Computed values

With rev-vdW-DF2, we obtain for the band of the W-O stretch of O bonded to W (mixed with the bend of OH bonded to two Hf; one mode per cell) at the reacting site after the step O-H* + WF6 → O-WF5* + HF on hydroxylated monoclinic HfO2(-111), with 2.3 terminal OH and 2.3 bridging OH per nm² (1.3 nm² cell) (remark: the product may have lower forms) an avg. bond length (stretching bonds) of 1.719 Å. Calculations on the dissociative attachment process e + GaCl2I → Cl⁻ + GaClI in the gas phase with CCSD(T)//ωB97X-D3(BJ) (remark: not checked against measurements) yield a thermochemical threshold at 0 K of 0.55 eV. Calculations on a C atom (bonded to 3 H and N; one of 2 alike) of intact adsorbed SiMe3(NMe2) on (0001) face of ruthenium with 25% of its hcp hollows filled by oxygen in a 2×2 superstructure (adsorbed at a surface density of 0.99 × 10¹⁴ per cm²) with r²SCAN on r²SCAN+rVV10 geometries yield an initial-state Bader charge of C (no core hole) of 0.29 e, a Bader charge on core-ionised C, counting the hole's positive charge of -0.80 e, a screening electrons gained by the adsorbate with the core hole (Bader count, which overstates charge transfer) of 0.34 and a range of initial-state C 1s core-level shifts among like atoms (max − min) of 0.15 eV. With rev-vdW-DF2, we obtain for CH3NCH2(a) → CH2NCH2(a) + H(a) on the Si-terminated (112) face of the tetragonal polymorph of WSi2 (remark: this method missed its lab check) a transition-state level on the energy profile, with the gas-phase reactant as zero of -1.04 eV. With HSE06, we obtain for an interstitial tantalum atom (Ta(i)) in sinoite (Si2ON2) (remark: a lower state may be missing; a charge may not be stable; this method missed its lab check on levels) a photoluminescence linewidth at 300 K for recombination of a valence-band hole with the defect in charge state +1 of 0.65 eV. With HSE06-D3(BJ)//r²SCAN+rVV10, we obtain for the etch step (*O)3Si(CH3) + HF(g) → (*O)2SiF(CH3) + *OH (HF breaking the Si-O back bond) on amorphous SiO2 with 4.1 Si-CH3 per nm² (at the Si that starts bonded to O at 1.62, O at 1.64, O at 1.67 and C at 1.85 Å, whose 1.62 Å bond breaks, 1.45 nm² cell) (remark: r2SCAN+rVV10 missed its lab check on barriers; may include the release of crowding strain; one patch of a glass that a learned potential made; one site of one small amorphous model) a reaction barrier measured from the adsorbed initial state of 1.20 eV, a ΔE‡ measured from the separated reactants of 0.81 eV and a back-reaction barrier of 0.89 eV. Calculations on the single-layer Shockley stacking fault, (3,1) in Zhdanov's notation, in the (0001) plane of SiC (space group P6_3mc) (4H structure, Zhdanov numbers read going to the Si-terminated face, 2×10²⁰ conduction electrons per cubic centimetre) with r²SCAN (remark: not checked against measurements) yield a fault energy per unit area of -2.6 mJ/m². Calculations on an O atom (bonded to 3 In and 1 Zn at 2.01 to 2.33 Å) in amorphous phase of In-Ga-Zn-O with 4:1:1 cation stoichiometry (melt-quench model no. 3, without defects) with r²SCAN with semicore states (remark: such values missed their lab check; a learned potential made the glass) yield a NQCC C_Q for ¹⁷O of 2.09 MHz. With r²SCAN, we obtain for interfacial S in the Cu(111)/N-TaN(0001) coincidence interface (N-terminated TaN, WC structure type) (most stable interstitial site, one solute atom per 0.66 nm², matched at 4:3 surface cells, rotated by 30°, TaN strained by -0.6% and -0.6%) (remark: not checked against measurements; an idealized interface, with no sites tried inside the TaN) a dopant or impurity segregation energy, bulk Cu substitutional site as zero (negative if trapped) of 1.86 eV. Calculations on germanium interstitial migration in ZB InP (path: the lowest for long-range travel, charge +2) with PBEsol (remark: the same calculation in r2SCAN missed its lab check) yield a lowest eigenvalue of the saddle-point elastic dipole tensor relative to the orientation-averaged ground state (positive for lattice expansion) of -3.8 eV, an intermediate principal component of the activation elastic dipole, saddle point minus orientation-averaged ground state (positive if it expands the crystal) of 3.7 eV and a maximum eigenvalue of the elastic dipole difference P_saddle − ⟨Pgs⟩, with ⟨ ⟩ the average over orientations (positive = expansive) of 3.7 eV. Calculations on polar orthorhombic (space group No. 29) HfO2 with Sn on 3.12% of cation sites and uncompensated V_O on 3.12% of the O sublattice (cell and ions relaxed to zero stress, single Hf31SnO62 SQS cell) with r²SCAN+rVV10 (remark: not checked against measurements) yield a lattice constant a of 5.238 Å, a b-axis length of 5.009 Å and a c of 5.050 Å. Calculations on the first transition state in the aqueous cleavage of the Si-O bond of Si(CH3)(OH)2-OSi(OH)3 (a cluster model of a low-k organosilicate) by OH⁻ (3 further explicit waters, etchant at 1 mol/L, associative path; at this point: Si-O forms and H transfer) with ωB97M-V/SMD//B3LYP-D4 yield a Si(central)–O(leaving) Wiberg index of 0.69, an IAO-derived charge of the silicon center of 1.77 e, a leaving-oxygen IAO charge of -1.03 e and a Wiberg index of the developing Si···O bond of 0.36. With r²SCAN, we obtain for a Zn atom (neighbours O at 1.89, 1.95 and 1.99 Å; nearest metal Zn at 2.89 Å; 2.05 Å from the defect) at an O vacancy holding one H (charge 0; as H on metal; the missing O was bonded to 1 In, 1 Ga and 1 Zn; nearest metals In at 1.9 Å, Zn at 2.0 Å, Ga at 2.3 Å, In at 2.8 Å and In at 3.5 Å) in a-InGaZnO4 (remark: a learned potential made the glass; it may ionize in a larger cell; this form is never the stable one in HSE06) an integrated s spin density within the atom's PAW sphere of 0.031 electrons, a p-electron spin moment of the atom within its PAW sphere of 0.028 electrons and an on-site d spin population (PAW sphere) of 0.013 electrons. Calculations on O on N's site next to a vacancy of N in beta-Si3N4 (space group P63/m) (in its lowest form at each charge) with HSE06 (remark: the supercell may bias an open shell's anisotropy; not checked against measurements) yield a lowest principal value of the force dipole tensor at defect charge q = -1, Fermi level at the top of the valence band (positive when it dilates the crystal) of -10.9 eV, an elastic dipole tensor, middle principal component, q = -1, EF at VBM, positive if the defect expands the lattice of 1.5 eV and a P_max(q = -1, EF = E_VBM), largest eigenvalue of the elastic dipole tensor (positive = expansion) of 11.9 eV. With HSE06 on r²SCAN+rVV10 geometries, we obtain for non-polar orthorhombic (Pbcn) HfO2 with Ba on 3.12% of the cation sites and compensating vacancies on 1.56% of the O sites (clamped to the polar phase's (001) plane at -2% biaxial strain, in its own lowest orientation, one quasi-random Hf31BaO63 cell) (remark: not checked against measurements) a calculated bandgap (counting any defect levels) of 5.62 eV. With ωB97X-D3(BJ), we obtain for gaseous Mo(C2H4)(CO)3⁺ (doublet, cation of: tricarbonyl(ethylene)molybdenum) a lowest Hirshfeld spin population among the carbonyl ligands of 0.05 and a maximum Hirshfeld spin population on a single CO ligand of 0.11. Calculations on the etch step (*Si)2(*SiH)SiH + H2O(g) + H2O(g) → (*Si)(*SiH)SiH(OH) + *SiH + H2O(g) (H2O breaking the Si-Si back bond, with a second H2O as the proton's relay) on silicon (100)-(2×1) with a single hydrogen on each dimer atom (in-plane supercell area: 1.18 nm2) with HSE06-D3(BJ)//r²SCAN+rVV10 (remark: not checked against measurements) yield an E_coads of both molecules before reaction (negative if bound) of -0.59 eV, a ΔE (separated reactants → separated products) of 0.07 eV, a reaction energy to the adsorbed products, referenced to the separated reactants, excluding desorption of -0.30 eV and a desorption energy of the product molecule of 0.37 eV. Calculations on the gas-phase ion-pair formation e⁻ + GeCl2(PMe3) → GeCl2⁻ + PMe3⁺ + e⁻ with ωB97M-V//ωB97X-D3(BJ) (remark: not checked against measurements) yield a thermochemical threshold at 0 K of 7.44 eV. Calculations on the gas-phase electron-impact dissociative ionization Rh(OAc) + e⁻ → Rh⁺ + OAc + 2e⁻ with CCSD(T)//ωB97X-D3(BJ) (remark: not checked against measurements; an atom's spin-orbit lowering may be too small) yield a thermochemical threshold at 0 K of 11.10 eV. Calculations on an In atom (neighbours O at 2.04, 2.13, 2.25 and 2.40 Å; H at 1.78 Å; nearest metal Ga at 3.05 Å; 1.78 Å from the defect) at interstitial H (charge -1; as H on metal; nearest metals In at 1.8 Å, In at 2.6 Å, In at 3.2 Å, In at 3.4 Å and Ga at 3.4 Å) in amorphous In-Ga-Zn oxide (In:Ga:Zn = 1:2:1) with HSE06 ΔSCF on r²SCAN geometries (remark: not checked against measurements; a learned potential made the glass; usually not the lowest form at this charge; without the cell's charged background, about 0.2 eV higher per unit of positive charge) yield an In 3d chemical shift in binding energy, referenced to the average of all In sites in the defect-free film of 0.19 eV. Calculations on an ordered monolayer of the alkyne C14H26 (R-C≡CH → RCC* + ½ H2, R = dodecyl) on (111) face of bare copper (2-molecule cell, 5.21 molecules/nm²) with BEEF-vdW on rev-vdW-DF2 geometries (remark: not checked against measurements) yield an energy change per molecule on reaction of the gas with the uncoated surface (negative if energy is released) of -0.86 eV and a bare-surface work function Φ0 of 4.99 eV. With ωB97M-V/SMD//B3LYP-D4, we obtain for the first intermediate in the aqueous cleavage of the Si-H bond of SiH(SiH3)2-H (a cluster model of silicon) by OH⁻ (3 further explicit waters, etchant at 1 mol/L, associative path; at this point: adduct) a Si(central)–H(leaving) Wiberg index of 0.90, an IAO-derived charge of the silicon center of 0.40 e, a leaving-hydrogen IAO charge of -0.17 e and a new-bond Si–O Wiberg index of 0.35. Calculations on adsorbed SiCl2F on the Si termination of C49-TiSi2(021) (indexed with a < c < b) with rev-vdW-DF2 (remark: this method missed its lab check) yield an E_f (vs. HF(g), SiH4(g), HCl(g), H2(g)) of -3.62 eV. With harmonic transition-state theory on RPBE//rev-vdW-DF2, we obtain for the reaction Mo(CH2CHCH2)(Cp)* → Mo(Cp)* + CH2CHCH2* on Mo(111) (remark: the barrier may be too low, as DFT didn't follow the whole path) a 200 °C forward rate constant, log10(k/s⁻¹) of 8.5, a 300 °C forward rate constant, log10(k/s⁻¹) of 9.2, a 400 °C forward rate constant, log10(k/s⁻¹) of 9.8 and a base-10 logarithm of the per-site reverse rate constant in s⁻¹ at 300 °C and unit coverages of 0.3. With transition-state theory on optB88-vdW//r²SCAN+rVV10, we obtain for the reaction HfCp(NMe2)3 → C11H22HfN3* + H* (by C-H scission; HfCp(NMe2)3 = (cyclopentadienyl)tris(dimethylamido)hafnium) at a full inhibitor layer of C6H6 (bound by C6H6 → C6H5* + ½ H2; 2.7 per nm²) on bare tungsten(110) (10 Pa gas pressure, 1.48 nm² cell) (remark: not checked against measurements; a product has no bond to the surface, and might desorb; assumes that the H is carried off; with estimated vibrations) a log10 of the net rate per site in s⁻¹ at 150 °C, ignoring competing reactions of -12.1, a log10 of the net rate per site in s⁻¹ at 250 °C, ignoring competing reactions of -11.1 and a log10 of the net rate per site in s⁻¹ at 350 °C, ignoring competing reactions of -10.4. With HSE06 (partly with r²SCAN force constants) + T-matrix and Boltzmann transport, we obtain for O on C's site in C (space group Fd-3m) (neutral, 2 unpaired electrons, 1e20 defects/cm³) (remark: the same calculation in r2SCAN missed its lab check; leaves out scattering by the defect's spin or reorientation; from a small supercell, whose images affect the defect strongly) a mean inverse phonon lifetime at 4 THz from defect-induced force-constant changes alone of 0.26 ns⁻¹, a mean inverse phonon lifetime at 6 THz from defect-induced force-constant changes alone of 1.5 ns⁻¹, a mean inverse phonon lifetime at 8 THz from defect-induced force-constant changes alone of 5.7 ns⁻¹, a mean inverse phonon lifetime at 12 THz from defect-induced force-constant changes alone of 61 ns⁻¹, a mean inverse phonon lifetime at 16 THz from defect-induced force-constant changes alone of 160 ns⁻¹ and a mean inverse phonon lifetime at 24 THz from defect-induced force-constant changes alone of 100 ns⁻¹. Calculations on a C vacancy near the interface of SiO2 on 4H-SiC(11-20) (3.8 Å into the 4H-SiC from interface 2, at a site bonded to 4 Si) with HISS (remark: one site in one model; includes a wider rearrangement of the stack; the carrier is trapped on other atoms nearby; the same calculation in HSE06 missed its lab check) yield a U_eff = E(q+1) + E(q−1) − 2E(q) at q = -1 of -0.44 eV. With RPBE//rev-vdW-DF2, we obtain for the reaction AlH3I* + TiI3* → TiHI3* + AlH2I* on Al-terminated Al3Ti(110) (remark: this method puts whole depositions too far uphill) a reaction energy with each species adsorbed separately of -0.42 eV. Calculations on gaseous RhO(OH) (name: hydroxooxorhodium) with ωB97M-V//ωB97X-D3(BJ) yield a Rh 4d character of the excess-electron orbital in the relaxed anion of 41 %, a Rh 5s character of the excess-electron orbital in the relaxed anion of 40 %, an O 2p character of the excess-electron orbital in the relaxed anion of 17 % and an rms radius of the added electron's orbital at the anion equilibrium geometry of 1.6 Å. With PBEsol, we obtain for a 3-atom Pd cluster on the bare α-Al2O3(0001) surface (unreacted with the surface) (remark: the same calculation in r2SCAN+rVV10 missed its lab check; the heaped form may be barely stable, or a saddle; the flat form isn't level) an energy of the heaped or upright form less the flat-lying form of 0.33 eV. Calculations on an oxygen–zirconium divacancy (V(O)–V(Zr)) in monoclinic ZrO2 (charge -3, spin 1/2, on the O site with 3 Zr at a mean 2.09 Å, about C1 symmetry, nucleus: O with 4 Zr at 2.16 to 2.28 Å, 2.25 Å from the atom with the most spin) with r²SCAN on HSE06 geometries yield an integrated spin magnetization in the atom's Voronoi volume of 0.013 electrons. With RPBE on rescaled r²SCAN geometries, we obtain for a single O atom inserted into amorphous Ti35Al15N50 (in one cell, at the highest saddle of the easiest endless path, with nearby atoms Ti 1.86, Ti 1.95, N 2.51 Å away, without zero-point energy) (remark: not checked against measurements; the glass itself settled at a saddle, which makes this unsure; for H in metallic glasses such barriers are mostly above the measured ones; a learned potential made the glass) a per-atom activation energy of the permeation coefficient with spin-triplet O2 gas as the reference of -1.47 eV and an energy barrier to diffusion E_diff of 3.05 eV.